reaction Ru(dmbd)(CO)3* → Ru(dmbd)(CO)2* + CO* on Al-terminated RuAl(100) precovered with 1.9 CH3CH(CH2)CH3 per nm², 1.61 nm² cell, dmbd: 2,3-dimethylbutadiene; harmonic transition-state theory on r2SCAN+rVV10//rev-vdW-DF2 (remark: the same calculation in rev-vdW-DF2 missed its lab check on clean surfaces' barriers; the saddle has no imaginary mode on a rigid slab; may be too fast, as any rise to the separated fragments isn't counted); log10(k_1/s⁻¹), forward step, T = 200 °C 6.5; log10(k_1/s⁻¹), forward step, T = 300 °C 7.6; log10(k_1/s⁻¹), forward step, T = 400 °C 8.3
the reaction Ir(acac)(CO)2* → Ir(acac)(CO)* + CO* on Ir(211) precovered with 7.7 CO per nm², 1.82 nm² cell, acac: acetylacetonate; harmonic transition-state theory on optB88-vdW//rev-vdW-DF2 (remark: the same calculation in rev-vdW-DF2 missed its lab check on clean surfaces' barriers; an adsorbed state may be short-lived; it may split as it lands; may be too fast, as any rise to the separated fragments isn't counted); log10(k_1/s⁻¹), forward step, T = 200 °C 12.5; log10(k_1/s⁻¹), forward step, T = 300 °C 12.7; log10(k_1/s⁻¹), forward step, T = 400 °C 12.7
reaction Al(hfac)Cl* → Al(hfac)* + Cl* on Al/Cu-terminated η2-CuAl(001) (axes b < c < a), hfac: hexafluoroacetylacetonate; harmonic transition-state theory on RPBE//rev-vdW-DF2; log10(k_1/s⁻¹), forward step, T = 200 °C 4.2; log10(k_1/s⁻¹), forward step, T = 300 °C 5.7; log10(k_1/s⁻¹), forward step, T = 400 °C 6.7; log10 of the reverse rate constant in s⁻¹ at 300 °C, per site at unit coverages 9.5
the reaction Ru(dmpd)2* + O* → Ru(CH3C(CH)CHC(CH2)CH3)(dmpd)* + OH* on Ru(0001) precovered with 5.0 O per nm², 1.59 nm² cell, dmpd: 2,4-dimethylpentadienyl; harmonic transition-state theory on RPBE//rev-vdW-DF2 (remark: may be too fast, as any rise to the separated fragments isn't counted); log10 of the site-normalized forward rate constant in s⁻¹ at unit coverages, 200 °C 0.8; log10 of the site-normalized forward rate constant in s⁻¹ at unit coverages, 300 °C 3.0; log10 of the site-normalized forward rate constant in s⁻¹ at unit coverages, 400 °C 4.5
Mo(N(CH3)2)4 → Mo(N(CH3)2)3 + N(CH3)2 (all species adsorbed, Mo5Si3(110), Si termination); harmonic transition-state theory on rev-vdW-DF2 (remark: this method missed its lab check on barriers; the barrier may be far too high, as the top wasn't joined to the reactant; no saddle, as the path falls straight to the products); log10(k_1/s⁻¹), forward step, T = 200 °C 9.1; log10(k_1/s⁻¹), forward step, T = 300 °C 9.6; log10(k_1/s⁻¹), forward step, T = 400 °C 9.9; log10 of the reverse rate constant in s⁻¹ at 300 °C, per site at unit coverages -4.4; log10 of the reactive sticking probability at 300 °C 0.0
reaction Ti(CH3CH(CH3)O)2* → Ti(CH3CH(CH3)O)* + CH3CH(CH3)O* on Si/Ti-terminated Ti5Si3(0001); harmonic transition-state theory on optB88-vdW//rev-vdW-DF2 (remark: the same calculation in rev-vdW-DF2 missed its lab check on barriers; the program warned about an electronic state; the saddle has no imaginary mode on a rigid slab); log10(k_1/s⁻¹), forward step, T = 200 °C 5.3; log10(k_1/s⁻¹), forward step, T = 300 °C 6.5; log10(k_1/s⁻¹), forward step, T = 400 °C 7.4; log10 of the reverse rate constant in s⁻¹ at 300 °C, per site at unit coverages 2.7
reaction Mo(CH2CHCH2)Cp(CO)2* + O* → Mo(cyclo[CCHCHCHCH])(CH2CHCH2)(CO)2* + OH* on Mo(110) precovered with 4.6 O per nm², 1.75 nm² surface supercell; harmonic transition-state theory on r2SCAN+rVV10//rev-vdW-DF2 (remark: the same calculation in rev-vdW-DF2 missed its lab check on clean surfaces' barriers; the barrier may be too high, as the path starts above the reactants' lowest state; may be too fast, as any rise to the separated fragments isn't counted); log10 of the site-normalized forward rate constant in s⁻¹ at unit coverages, 200 °C -9.8; log10 of the site-normalized forward rate constant in s⁻¹ at unit coverages, 300 °C -6.0; log10 of the site-normalized forward rate constant in s⁻¹ at unit coverages, 400 °C -3.2
reaction Ni(cyclo[C(CHCH3)CHCHCHCH])(EtCp)* → Ni(EtCp)* + cyclo[C(CHCH3)CHCHCHCH]* on Al-terminated NiAl(100); harmonic transition-state theory on optB88-vdW//rev-vdW-DF2 (remark: the same calculation in rev-vdW-DF2 missed its lab check on barriers; a bond is so stretched that an adsorbate may be little more than its pieces); log10(k_1/s⁻¹), forward step, T = 200 °C 5.1; log10(k_1/s⁻¹), forward step, T = 300 °C 6.3; log10(k_1/s⁻¹), forward step, T = 400 °C 7.1
MoOCl* → MoO* + Cl* on O-precovered, Si-terminated Mo3Si(110) (11.8 O/nm²), 1.35 nm² surface supercell; harmonic transition-state theory on optB88-vdW//rev-vdW-DF2 (remark: the same calculation in rev-vdW-DF2 missed its lab check on clean surfaces' barriers; the surface itself rearranges; the layer rearranges into a higher form than its reference, and a lower one may exist; the layer has a lower arrangement that the search missed; the barrier may be too high, as the path starts above the reactants' lowest state); log10(k_1/s⁻¹), forward step, T = 200 °C -5.4; log10(k_1/s⁻¹), forward step, T = 300 °C -2.3; log10(k_1/s⁻¹), forward step, T = 400 °C -0.2
H loss from SiH3CH3* to form SiH2CH3* and H* on the Si-terminated (111) facet of C54-type TiSi2 already bearing 5.9 I adatoms per nm², 1.36 nm² surface supercell; harmonic transition-state theory on optB88-vdW//rev-vdW-DF2 (remark: the same calculation in rev-vdW-DF2 missed its lab check on clean surfaces' barriers; the layer has a lower arrangement that the search missed; the layer rearranges into a higher form than its reference, and a lower one may exist); log10(k_1/s⁻¹), forward step, T = 200 °C 2.0; log10(k_1/s⁻¹), forward step, T = 300 °C 3.5; log10(k_1/s⁻¹), forward step, T = 400 °C 4.6; log10(reaction probability per collision from the gas) at 300 °C, site blocking by the layer ignored -7.8
surface reaction CH3CH2I* → C2H5* + I* over Rh(111) in the presence of 1.9 adsorbed acac groups per nm², 1.57 nm² cell, acac: acetylacetonate; harmonic transition-state theory on optB88-vdW//rev-vdW-DF2 (remark: the same calculation in rev-vdW-DF2 missed its lab check on clean surfaces' barriers); log10(k_1/s⁻¹), forward step, T = 200 °C 8.5; log10(k_1/s⁻¹), forward step, T = 300 °C 9.3; log10(k_1/s⁻¹), forward step, T = 400 °C 9.8; log10 of the reverse rate constant in s⁻¹ at 300 °C, per site at unit coverages -2.9
reaction Co(iPr-amd)2* → Co(iPr-amd)* + iPr-amd* on Co/Si-terminated CoSi(100) precovered with 14.1 Si per nm², 1.56 nm² cell, iPr-amd: N,N'-diisopropylacetamidinate; harmonic transition-state theory on RPBE//rev-vdW-DF2 (remark: the barrier may be far too high, as the path may not begin at the reactant's lowest pose; the path may rise further; only an estimate, as no saddle converged; may be too fast, as any rise to the separated fragments isn't counted; may be bound too weakly, as this method favours another spin; the reactant is unbound in this method, so this means little); log10(k_1/s⁻¹), forward step, T = 200 °C 8.8; log10(k_1/s⁻¹), forward step, T = 300 °C 9.5; log10(k_1/s⁻¹), forward step, T = 400 °C 10.0
dissociation of adsorbed Mo(PF3)3 into adsorbed Mo(PF3)2 and PF3 on the (110) surface of tetragonal MoSi2, Mo/Si-terminated; harmonic transition-state theory on rev-vdW-DF2 (remark: this method missed its lab check on barriers; a ligand is bound by another atom than usual; no saddle, and the path may rise further); log10(k_1/s⁻¹), forward step, T = 200 °C 11.5; log10(k_1/s⁻¹), forward step, T = 300 °C 11.7; log10(k_1/s⁻¹), forward step, T = 400 °C 11.8; log10 of the reverse rate constant in s⁻¹ at 300 °C, per site at unit coverages 12.5
reaction H2* + Br* → HBr* + H* on Si-terminated ZrSi2(021) (axes c < a < b); harmonic transition-state theory on r2SCAN+rVV10//rev-vdW-DF2 (remark: the same calculation in rev-vdW-DF2 missed its lab check on barriers); log10 of the site-normalized forward rate constant in s⁻¹ at unit coverages, 200 °C -1.5; log10 of the site-normalized forward rate constant in s⁻¹ at unit coverages, 300 °C 1.0; log10 of the site-normalized forward rate constant in s⁻¹ at unit coverages, 400 °C 2.7; log10 of the reverse rate constant in s⁻¹ at 300 °C, per site at unit coverages 9.9
surface reaction CpH_ads → Cp_ads + H_ads on Ni2Al3(10-11) with Al termination; harmonic transition-state theory on rev-vdW-DF2 (remark: this method missed its lab check on barriers); log10(k_1/s⁻¹), forward step, T = 200 °C 6.7; log10(k_1/s⁻¹), forward step, T = 300 °C 7.9; log10(k_1/s⁻¹), forward step, T = 400 °C 8.8; log10 of the reverse rate constant in s⁻¹ at 300 °C, per site at unit coverages 5.2; log10 of the reactive sticking probability at 300 °C 0.0
reaction AlH(N(CH3)3)* → AlH* + N(CH3)3* on Al-terminated D023-ZrAl3(110); harmonic transition-state theory on r2SCAN+rVV10//rev-vdW-DF2 (remark: the same calculation in rev-vdW-DF2 missed its lab check on barriers); log10(k_1/s⁻¹), forward step, T = 200 °C 5.4; log10(k_1/s⁻¹), forward step, T = 300 °C 6.9; log10(k_1/s⁻¹), forward step, T = 400 °C 7.9; log10 of the reverse rate constant in s⁻¹ at 300 °C, per site at unit coverages 5.3